Computed values

| Crystal | Symmetry | Functional | Remark | Result |
|---|---|---|---|---|
| AgPtLa2Ge4 | Amm2 | r²SCAN | - | plasma frequency ω_p 3.18 eV; root-mean-square Fermi velocity 5.00 ×10⁵ m/s; product of resistivity and mean free path 27.0 ×10⁻¹⁶ Ω m²; ω_p,min 2.54 eV; Drude plasma energy (maximum over directions) 3.76 eV; product of bulk resistivity and mean free path (ρ_0λ) along the optimal axis 21.4 ×10⁻¹⁶ Ω m² |
| SnSrGeO5 | C2/c | r²SCAN | elastically unstable | 44 component of the elastic stiffness tensor in Voigt notation 15.4 GPa; 55 component of the elastic stiffness tensor in Voigt notation 73.9 GPa; 66 component of the elastic stiffness tensor in Voigt notation 45.3 GPa; 15 component of the elastic stiffness tensor in Voigt notation 41.6 GPa; 25 component of the elastic stiffness tensor in Voigt notation 4.9 GPa; 35 component of the elastic stiffness tensor in Voigt notation -17.1 GPa |